Simulation summary

| Formula | Symmetry | System | Method | Remark | Result |
|---|---|---|---|---|---|
| Ga2O3 (amorphous) | - | Ga atom (bonded to 4 O; 3.66 Å from the defect) at an O vacancy holding two H (charge 0; as two H on metals; the missing O was bonded to 3 Ga; nearest metals Ga at 1.7 Å, Ga at 2.1 Å, Ga at 2.9 Å, Ga at 3.2 Å and Ga at 3.5 Å) | r2SCAN | not checked against measurements; a learned potential made the glass; with the core hole its sign may differ | initial-state Ga 1s binding-energy shift (relative to its element's mean in the defect-free film) -0.78 eV; initial-state Ga 1s binding-energy shift (relative to the same atom without the defect) -0.18 eV |
| RuO2 | P42/mnm | carbon trapped by the ruthenium vacancy, C in 3-fold O coordination | PBEsol on rescaled r2SCAN geometries | not checked against measurements; run without spin, though r2SCAN would give the crystal moments | binding energy of interstitial C to the vacancy (positive if they attract, without zero-point energy) 4.08 eV; binding energy of interstitial C to the vacancy (positive if they attract, with zero-point energy from r2SCAN) 4.08 eV |
| ordered Hf0.5Zr0.5O2 | Pc | aluminum–aluminum defect pair (AlZr–AlHf), polar orthorhombic phase, Hf and Zr in alternate (001) planes, charge -1, spin 1/2, about C1 symmetry, nucleus: O with 1 Al at 1.95 Å, 1 Hf at 2.04 Å and 1 Zr at 2.17 Å, 2.46 Å from the atom with the most spin | PBEsol on HSE06 geometries | this charge is never the stable one | isotropic ¹⁷O hyperfine coupling a -15.6 MHz; axial ¹⁷O hyperfine coupling b (A∥ = a + 2b) -26.7 MHz; quadrupole coupling eQVzz/h of ¹⁷O -1.75 MHz; net spin on the atom (in its Voronoi cell) 0.170 electrons |
| V_O in a-In-W-O (In:W = 14:1) | - | site-averaged | HSE06 | a learned potential made the glass; probably too shallow; leaves out levels buried in the valence band, so may be too shallow; some of its traps are shallow in r2SCAN, and may ionise in a larger cell | filled Kohn-Sham defect level relative to the conduction band minimum (charge 0) -0.86 eV |
| ScAl3 | Pm-3m | freestanding [111]-oriented nanowire, 2.15 nm in diameter,, 151 atoms/cell, cell formula Al113Sc38, 300 K, I ∥ wire axis | r2SCAN | not checked against measurements; the k-mesh may miscount a channel | ballistic conductance 8.77 G₀; ballistic conductance per cross-sectional area 0.187 ×10¹⁵ S/m²; ratio to the bulk's ballistic conductance per area 0.342; ratio to the bulk's conductivity (at the same constant relaxation time) 0.0814 |
| (101) face of α-cristobalite (SiO2) bearing 4.9 single silanols (≡Si–OH) per square nanometre | - | reaction O-H* + SiMe3(NHSiMe3) + MeNH2 → O-SiMe3* + SiMe3(NH2) + MeNH2 (first ligand exchange), computational cell spanning 1.63 nm^2 | rev-vdW-DF2//r2SCAN+rVV10 | not checked against measurements; the by-product is still bonded | reaction energy (from the separated reactants to the adsorbed products, before desorption) -0.85 eV; desorption energy of both gaseous products 0.19 eV |
| near-interface V_Al, SiO2 on the polar faces of Al0.25Ga0.75N | - | 0.6 Å into the Al0.25Ga0.75N from interface 1, the metal face, (0001), of Al0.25Ga0.75N against SiO2, at a site bonded to 3 N + 1 O | HSE06 | one site in one model; includes a wider rearrangement of the stack; a broken-symmetry spin state; this method missed its lab check | effective correlation energy U (charge +1) 0.41 eV; effective correlation energy U (charge 0) -0.81 eV |
| a-InZnO (In:Zn = 2:1) | - | O atom (bonded to 3 In and 1 Zn at 2.12 to 2.27 Å), defect-free, melt-quenched sample 7 | r2SCAN with semicore states | such values missed their lab check; a learned potential made the glass | quadrupole coupling C_Q of ¹⁷O -2.72 MHz |
| V_Si plus added H close to the interface between Si4O5N2 and Si(001) | - | z = 3.4 Å into Si, with z = 0 at interface 1 | r2SCAN | one site in one model; shallow levels aren't counted | stable charge with the Fermi level at the VBM of Si 0.00 e; stable charge with the Fermi level at the CBM of Si -1 e |
| Sn on W's site in amorphous W36Si14N50 | - | mean over sites | PBEsol on r2SCAN geometries | not checked against measurements; a learned potential made the glass; the glass settled further at some sites; sites were chosen for an easy hop of the host's atom | barrier to hop into a neighbouring W vacancy 1.20 eV |
| clean NiSi(010) (Pnma setting, b the shortest axis) | - | Ti atom (in I2Ti; bonded to 2 I, and to 3 Si and 3 Ni of the surface) of reacted TiI4 (split into I2Ti (on Ni and Si), I (on Si) and I (on Ni)), adsorbed at an areal density of 0.89/nm² | r2SCAN on r2SCAN+rVV10 geometries | the thin slab distorts; the surface is metastable, as it has a lower form; other products may be lower | Bader charge of Ti (ground state) 1.36 e; Bader charge of Ti (with the core hole, counting its charge) 0.96 e; adsorbate's gain of Bader electrons with the core hole (which overstates the charge transfer) 1.31 |
| reaction Ni(tmeda)Cl* + Al(C2H5)3Cl* → Ni(tmeda)(C2H5)Cl* + Al(C2H5)2Cl* on Al-terminated Ni2Al3(10-11) | - | tmeda: tetramethylethylenediamine | rev-vdW-DF2 | this method puts whole depositions too far uphill; a bond is so stretched that an adsorbate may be little more than its pieces; a pose with a barely broken bond is lower | reaction energy (each species adsorbed separately) 0.97 eV |